## Fe3In (P63/mmc), neutral Fe antisite on the In site (Fe_In), supercell of 24 atoms
r2SCAN meta-GGA results
average outward displacement of the defect's nearest neighbors: -0.119 Å
maximum host-atom displacement: 0.408 Å